Formula  System  Theory  Remark  Result
amorphous In-Ga-Zn oxide (In:Ga:Zn = 3:2:1)  9 non-hydroxyl O atoms (those within 4 Å of the defect) at interstitial H (charge -1; as a hydroxyl; nearest metals In at 2.4 Å, Zn at 2.4 Å, In at 2.5 Å, Ga at 2.6 Å and In at 3.1 Å)  r2SCAN  not checked against measurements; a learned potential made the glass; metals trap two of the electrons, and in HSE06 such forms are almost never as stable as charge +1; without the cell's charged background, about 0.2 eV higher per unit of positive charge  average initial-state O 1s core-level binding energy shift relative to the same atoms in the defect-free structure 0.10 eV
the reactant complex of the gas-phase protolysis RuF5 + HBr → RuBrF4 + HF  quartet  PW6B95-D3(BJ)//ωB97X-D3(BJ)  not checked against measurements  relative enthalpy at 298 K (vs. separated reactants) -74.2 kJ/mol